- melt-quenched amorphous InGaZnO<sub>4</sub> (quench rate 270 K/ps), In atom (bonded to 6 O; 3.86 Å from the defect) at an O vacancy (charge +2; the missing O was bonded to 1 In and 3 Zn; nearest metals Zn at 1.9 Å, Zn at 2.1 Å, In at 2.6 Å, Zn at 2.9 Å and Ga at 3.3 Å): DFT (r2SCAN) (remark: not checked against measurements; a learned potential made the glass; includes a lasting rearrangement of the glass; without the cell's charged background, about 0.2 eV higher per unit of positive charge; with the core hole its sign may differ) initial-state In 1s core-level shift (CLS) from the mean In binding energy in the defect-free film -0.92 eV, initial-state indium 1s core-electron binding energy minus that of the same atom without the defect -0.26 eV